Simulation summary

PBE0-D3(BJ) predicts that gaseous AlMe3 has a magnitude of the dipole moment of 0.01 D, a HOMO energy level of -7.54 eV, a calculated HOMO–LUMO gap of 7.11 eV, a zero-point vibrational energy (ZPVE) of 277.2 kJ mol⁻¹, an absolute entropy at 298 K (standard state) of 356 J/(mol K) and a harmonic vibrational frequency of the most intense IR band of 755 cm⁻¹.
ωB97M-V without VV10//ωB97X-D3(BJ) predicts that gaseous Ge(CH2Ph)Cl3 (name: (benzyl)trichlorogermane) has a net dipole moment of 2.76 D.
scalar-relativistic r2SCAN gives the scandium–copper neutral-atom pair in isolation (lowest electronic state located, positive if the negative end points away from Cu) a dipole moment at a separation of 0.5 Å of -0.59 D, a dipole moment at a separation of 0.6 Å of -3.59 D, a dipole moment at a separation of 0.7 Å of -4.47 D, a dipole moment at a separation of 0.8 Å of -5.07 D, a dipole moment at a separation of 0.9 Å of -5.52 D and a dipole moment at a separation of 1 Å of -5.74 D.
scalar-relativistic r2SCAN gives the barium–gold neutral-atom pair in isolation (lowest electronic state located, positive if the negative end points away from Au) a dipole moment at a separation of 0.9 Å of 0.50 D, a dipole moment at a separation of 1 Å of -1.22 D, a dipole moment at a separation of 1.1 Å of -4.05 D, a dipole moment at a separation of 1.2 Å of -5.51 D, a dipole moment at a separation of 1.3 Å of -6.38 D and a dipole moment at a separation of 1.4 Å of -6.94 D.
scalar-relativistic r2SCAN gives the titanium–yttrium neutral-atom pair in isolation (lowest electronic state located, positive if the negative end points away from Y) a dipole moment at a separation of 0.6 Å of 2.42 D, a dipole moment at a separation of 0.7 Å of 2.50 D, a dipole moment at a separation of 0.8 Å of 1.77 D, a dipole moment at a separation of 0.9 Å of 0.87 D, a dipole moment at a separation of 1 Å of 0.15 D and a dipole moment at a separation of 1.1 Å of 0.22 D.
scalar-relativistic r2SCAN predicts that the beryllium–sodium neutral-atom pair in isolation (lowest electronic state located, positive if the negative end points away from Na) has a dipole moment at a separation of 0.6 Å of -1.86 D, a dipole moment at a separation of 0.7 Å of 3.57 D, a dipole moment at a separation of 0.8 Å of 3.81 D, a dipole moment at a separation of 0.9 Å of 3.93 D, a dipole moment at a separation of 1 Å of 3.98 D and a dipole moment at a separation of 1.1 Å of 4.02 D.
PBE0-D3(BJ) gives gaseous P(OH)2 a magnitude of the dipole moment of 2.03 D, a HOMO energy level of -5.22 eV, a calculated HOMO–LUMO gap of 3.67 eV, a zero-point vibrational energy (ZPVE) of 72.5 kJ mol⁻¹, an absolute entropy at 298 K (standard state) of 293 J/(mol K) and a harmonic vibrational frequency of the most intense IR band of 851 cm⁻¹.
PBE0-D3(BJ) gives gaseous WF5(SMe) a magnitude of the dipole moment of 3.49 D, a HOMO energy level of -8.35 eV, a calculated HOMO–LUMO gap of 4.24 eV, a zero-point vibrational energy (ZPVE) of 134.6 kJ mol⁻¹, an absolute entropy at 298 K (standard state) of 433 J/(mol K) and a harmonic vibrational frequency of the most intense IR band of 688 cm⁻¹.
PBE0-D3(BJ) predicts that gaseous GaF3(PMe3) has a magnitude of the dipole moment of 8.85 D, a HOMO energy level of -8.56 eV, a calculated HOMO–LUMO gap of 7.84 eV, a zero-point vibrational energy (ZPVE) of 317.0 kJ mol⁻¹, an absolute entropy at 298 K (standard state) of 462 J/(mol K) and a harmonic vibrational frequency of the most intense IR band of 668 cm⁻¹.
ωB97M-V without VV10//ωB97X-D3(BJ) predicts that gaseous WOCl4 (name: tetrachlorooxotungsten) has a net dipole moment of 0.49 D.
PBE0-D3(BJ) gives gaseous WOF4(SMe2) a magnitude of the dipole moment of 4.60 D, a HOMO energy level of -7.88 eV, a calculated HOMO–LUMO gap of 4.71 eV, a zero-point vibrational energy (ZPVE) of 237.9 kJ mol⁻¹, an absolute entropy at 298 K (standard state) of 468 J/(mol K) and a harmonic vibrational frequency of the most intense IR band of 670 cm⁻¹.
PBE0-D3(BJ) gives gaseous HfPh(OMe)3 a magnitude of the dipole moment of 2.07 D, a HOMO energy level of -6.86 eV, a calculated HOMO–LUMO gap of 6.37 eV, a zero-point vibrational energy (ZPVE) of 561.8 kJ mol⁻¹, an absolute entropy at 298 K (standard state) of 595 J/(mol K) and a harmonic vibrational frequency of the most intense IR band of 1225 cm⁻¹.
ωB97X-D3(BJ) gives gaseous CoH(Si(OSiH3)3)Cp(CO) a net dipole moment of 3.15 D.
ωB97M-V without VV10//ωB97X-D3(BJ) predicts that gaseous AlMe3(PH3) (name: trimethyl(phosphine)aluminium) has a net dipole moment of 3.50 D.
PBE0-D3(BJ) gives gaseous ZrMe2 (remark: a ground state's spin is unsure) a magnitude of the dipole moment of 0.64 D, a HOMO energy level of -4.67 eV, a calculated HOMO–LUMO gap of 3.19 eV, a zero-point vibrational energy (ZPVE) of 173.1 kJ mol⁻¹, an absolute entropy at 298 K (standard state) of 328 J/(mol K) and a harmonic vibrational frequency of the most intense IR band of 514 cm⁻¹.
scalar-relativistic r2SCAN predicts that the titanium–niobium neutral-atom pair in isolation (lowest electronic state located, positive if the negative end points away from Nb) has a dipole moment at a separation of 0.25 Å of 2.28 D, a dipole moment at a separation of 0.3 Å of 2.01 D, a dipole moment at a separation of 0.35 Å of 0.59 D, a dipole moment at a separation of 0.4 Å of -0.57 D, a dipole moment at a separation of 0.45 Å of -1.21 D and a dipole moment at a separation of 0.5 Å of -2.30 D.
PBE0-D3(BJ) gives gaseous TiBr3 a molecular dipole of 0.01 D, a HOMO energy level of -7.65 eV, a calculated HOMO-LUMO gap of 4.44 eV, a zero-point vibrational energy (ZPVE) of 7.3 kJ mol⁻¹ and a standard molar entropy S°_m(298 K) of 362 J/(mol K).
PBE0-D3(BJ) predicts that gaseous AlEt3(CO) has a magnitude of the dipole moment of 1.25 D, a HOMO energy level of -6.78 eV, a calculated HOMO–LUMO gap of 4.88 eV, a zero-point vibrational energy (ZPVE) of 526.3 kJ mol⁻¹, an absolute entropy at 298 K (standard state) of 497 J/(mol K) and a harmonic vibrational frequency of the most intense IR band of 2250 cm⁻¹.
ωB97X-D3(BJ) predicts that gaseous TaH(SiH3NC(CH3)3)(N(CH3)2)3 has a net dipole moment of 2.35 D.
scalar-relativistic r2SCAN gives the hydrogen–iodine neutral-atom pair in isolation (lowest electronic state located, positive if the negative end points away from I) a dipole moment at a separation of 0.6 Å of -0.57 D, a dipole moment at a separation of 0.7 Å of -0.72 D, a dipole moment at a separation of 0.8 Å of -0.75 D, a dipole moment at a separation of 0.9 Å of -0.71 D, a dipole moment at a separation of 1 Å of -0.65 D and a dipole moment at a separation of 1.1 Å of -0.59 D.
scalar-relativistic r2SCAN predicts that the tin–antimony neutral-atom pair in isolation (lowest electronic state located, positive if the negative end points away from Sb) has a dipole moment at a separation of 1.4 Å of -0.01 D, a dipole moment at a separation of 1.5 Å of -0.12 D, a dipole moment at a separation of 1.6 Å of -0.24 D, a dipole moment at a separation of 1.8 Å of -0.48 D, a dipole moment at a separation of 2 Å of -0.72 D and a dipole moment at a separation of 2.2 Å of -0.97 D.
PBE0-D3(BJ) gives gaseous Ti(C5Me5)F3 a magnitude of the dipole moment of 4.54 D, a HOMO energy level of -6.97 eV, a calculated HOMO–LUMO gap of 5.48 eV, a zero-point vibrational energy (ZPVE) of 603.6 kJ mol⁻¹, an absolute entropy at 298 K (standard state) of 558 J/(mol K) and a harmonic vibrational frequency of the most intense IR band of 710 cm⁻¹.
scalar-relativistic r2SCAN gives an isolated pair of neutral Ne and Br atoms (lowest electronic state found, positive if the Br end is positive) a dipole moment at a separation of 0.15 Å of 0.31 D, a dipole moment at a separation of 0.2 Å of -0.03 D, a dipole moment at a separation of 0.25 Å of -0.88 D, a dipole moment at a separation of 0.3 Å of -0.52 D, a dipole moment at a separation of 0.35 Å of 0.11 D and a dipole moment at a separation of 0.4 Å of 0.57 D.
PBE0-D3(BJ) predicts that gaseous LaCp3(NMe3) has a magnitude of the dipole moment of 4.28 D, a HOMO energy level of -5.65 eV, a calculated HOMO–LUMO gap of 5.22 eV, a zero-point vibrational energy (ZPVE) of 981.2 kJ mol⁻¹, an absolute entropy at 298 K (standard state) of 616 J/(mol K) and a harmonic vibrational frequency of the most intense IR band of 777 cm⁻¹.